Calculated properties

an optimally tuned hybrid (PBE-based) run on wurtz-stannite Ag2CdGeS4 finished: tuned fraction of short-range exact exchange = 26.5 %, quadratic spread of the Wannier function used to tune the functional = 2.14 Å²
an optimally tuned hybrid (PBE-based) run on GaAlAsP (space group #160) finished: tuned fraction of short-range exact exchange = 26.9 %, quadratic spread of the Wannier function used to tune the functional = 3.35 Å²
an optimally tuned hybrid (PBE-based) run on Ag3InF6 (space group #14) finished: tuned fraction of short-range exact exchange = 45.3 %, quadratic spread of the Wannier function used to tune the functional = 2.36 Å²
an optimally tuned hybrid (PBE-based) run on Ti7SiO16 (space group #7) finished: tuned fraction of short-range exact exchange = 24.2 %, quadratic spread of the Wannier function used to tune the functional = 1.01 Å²
an optimally tuned hybrid (PBE-based) run on witherite (BaCO3) (space group Pnma) finished: tuned fraction of short-range exact exchange = 34.6 %, quadratic spread of the Wannier function used to tune the functional = 1.83 Å²
an optimally tuned hybrid (PBE-based) run on Zr7TiO8Se8 (space group R3) finished: tuned fraction of short-range exact exchange = 27.4 %, quadratic spread of the Wannier function used to tune the functional = 2.67 Å²
an optimally tuned hybrid (PBE-based) run on YInSe2 (space group #166) finished: tuned fraction of short-range exact exchange = 29.7 %, quadratic spread of the Wannier function used to tune the functional = 2.86 Å²
an optimally tuned hybrid (PBE-based) run on AgZn2InTe4 (space group #121) finished: tuned fraction of short-range exact exchange = 32.2 %, quadratic spread of the Wannier function used to tune the functional = 3.45 Å²
an optimally tuned hybrid (PBE-based) run on Na2Sb4O11 (space group #167) finished: tuned fraction of short-range exact exchange = 25.3 %, quadratic spread of the Wannier function used to tune the functional = 0.86 Å²
an optimally tuned hybrid (PBE-based) run on Ag2AlBS4 (space group #82) finished: tuned fraction of short-range exact exchange = 29.2 %, quadratic spread of the Wannier function used to tune the functional = 2.16 Å²
an optimally tuned hybrid (PBE-based) run on ZnIn2SnO6 (space group R3) finished: tuned fraction of short-range exact exchange = 23.2 %, quadratic spread of the Wannier function used to tune the functional = 1.12 Å²
an optimally tuned hybrid (PBE-based) run on beta-Zr2O(PO4)2 finished: tuned fraction of short-range exact exchange = 26.6 %, quadratic spread of the Wannier function used to tune the functional = 1.33 Å²
an optimally tuned hybrid (PBE-based) run on Ca3GeBr2 (space group #71) finished: tuned fraction of short-range exact exchange = 22.9 %, quadratic spread of the Wannier function used to tune the functional = 5.24 Å²
an optimally tuned hybrid (PBE-based) run on dimorphite (As4S3) finished: tuned fraction of short-range exact exchange = 33.5 %, quadratic spread of the Wannier function used to tune the functional = 4.23 Å²
an optimally tuned hybrid (PBE-based) run on Cd2SnGeP4 (space group I-4) finished: tuned fraction of short-range exact exchange = 20.5 %, quadratic spread of the Wannier function used to tune the functional = 3.08 Å²
an optimally tuned hybrid (PBE-based) run on PbAs2O6 (space group #162) finished: tuned fraction of short-range exact exchange = 24.8 %, quadratic spread of the Wannier function used to tune the functional = 0.88 Å²